- zircon-type hafnium silicate in I41/amd, vacancy-mediated sulfur diffusion on the oxygen sublattice, charge state 0: r²SCAN (remark: only the highest hops were relaxed with spin polarisation) energy barrier for migration in at least the [0 0 1] direction 4.05 eV
- A-type Y2O3 in P-3m1, interstitial Y: r2SCAN with HSE06 band edges (0/-1) acceptor level below the conduction band 0.18 eV